First-principles data

Zn4TeSe3 in P-43m was studied in ensemble Monte Carlo (on r2SCAN's valleys corrected by HSE06), where its average electron velocity over the first 50 nm at 100 kV/cm equals 3.21 10⁷ cm/s and its electron drift velocity under an applied field of 100 kV/cm equals 0.88 10⁷ cm/s.
AgGa₂AsS₂ in P4̄m2 (bands: hse06, direction: fastest, kelvin: 300, field: 100, length: 50) was studied in ensemble Monte Carlo (on r2SCAN's valleys corrected by HSE06), where its average electron velocity over the first 50 nm at 100 kV/cm equals 3.46 10⁷ cm/s and its Monte Carlo electron mobility along the field equals 1400 cm2/V·s.
MgZnS₂ in P4̄m2 (bands: hse06, direction: fastest, kelvin: 300, field: 100, length: 50) was studied in ensemble Monte Carlo (on r2SCAN's valleys corrected by HSE06), where its average electron velocity over the first 50 nm at 100 kV/cm equals 1.40 10⁷ cm/s and its Monte Carlo electron mobility along the field equals 280 cm2/V·s.
Within ensemble Monte Carlo (on r2SCAN's valleys corrected by HSE06), In7GaP8 in F-43m is found to have an average electron velocity over the first 50 nm at 100 kV/cm of 4.18 10⁷ cm/s and an electron drift velocity under an applied field of 100 kV/cm of 0.86 10⁷ cm/s.
zinc-blende InP in F-43m (bands: hse06, direction: fastest, kelvin: 300, field: 100, length: 50, screening: 0.01185) was studied in ensemble Monte Carlo (on r2SCAN's valleys corrected by HSE06, with an input set by hand) (remark: with an input chosen by hand), where its average electron velocity over the first 50 nm at 100 kV/cm equals 4.94 10⁷ cm/s and its Monte Carlo electron mobility along the field equals 8000 cm2/V·s.
PbSi₂O₆ in P4₂/mnm was studied in ensemble Monte Carlo (on r2SCAN's valleys corrected by HSE06), where its average electron velocity over the first 50 nm at 100 kV/cm equals 1.12 10⁷ cm/s and its electron drift velocity under an applied field of 100 kV/cm equals 1.19 10⁷ cm/s.
Within ensemble Monte Carlo (on r2SCAN's valleys corrected by HSE06), AgHgZnInSeS₃ in P222₁ is found to have an average electron velocity over the first 50 nm at 100 kV/cm of 3.20 10⁷ cm/s and an electron drift velocity under an applied field of 100 kV/cm of 1.09 10⁷ cm/s.